With r²SCAN, we obtain for the (001) face of Ir₂Ta (I4₁/amd) (12.0 Å thick film) a surface energy of 3.27 J/m2. Calculations on the (110) face of Al₃Pt₂Rh (P4/mmm) (6.2 Å thick film) with optB86b-vdW (remark: doubtful: it includes the strain energy of another functional's geometry) yield a surface energy of 1.71 J/m2. With PET-MAD-S 1.6 (machine-learned potential), we obtain for the (010) face of Cd₂Pb₂S₃Te (Cm) (4.1 Å thick film) (remark: doubtful: the cells may differ in a second way, such as a distortion that only some of them made, so their differences needn't come from the stated change) a surface energy of 0.20 J/m2. With PBEsol+D3, we obtain for the (100) face of Cs₂I₄Mg (I4/mmm) (5.8 Å thick film) (remark: doubtful: it includes the strain energy of another functional's geometry) a surface energy of 0.21 J/m2. Calculations on the (101) face of MgPt₄Sc₅ (P4/mmm) (9.8 Å thick film) with PET-MAD-S 1.6 (machine-learned potential) yield a surface energy of 1.64 J/m2. With HSE03, we obtain for the (010) face of Co₆Ga₅Ge (Cmmm) (6.0 Å thick film) (remark: doubtful: it includes the strain energy of another functional's geometry) a surface energy of 1.01 J/m2. Calculations on the (100) face of Co₄GaMn₃ (I4/mmm) (7.9 Å thick film) with HSEsol (remark: doubtful: it includes the strain energy of another functional's geometry) yield a surface energy of 1.55 J/m2. With N12, we obtain for the (001) face of TlPO₃ (thallium metaphosphate) (P2₁/c) (6.0 Å thick film) (remark: doubtful: it includes the strain energy of another functional's geometry) a surface energy of 0.09 J/m2. Calculations on the (001) face of Ag₄Au₃Sn₂ (C2/m) (16.7 Å thick film) with r²SCAN yield a surface energy of 0.91 J/m2. With WC, we obtain for the (110) face of AuNbRh (I4mm) (11.9 Å thick film) (remark: doubtful: it includes the strain energy of another functional's geometry) a surface energy of 1.72 J/m2. Calculations on the (100) face of Ir₂RhTe₆ (C2/m) (10.0 Å thick film) with WC (remark: doubtful: it includes the strain energy of another functional's geometry) yield a surface energy of 0.68 J/m2. Calculations on the (010) face of Bi₃Ni (Pnma) (6.1 Å thick film) with HSE06 (remark: doubtful: it includes the strain energy of another functional's geometry) yield a surface energy of 0.46 J/m2.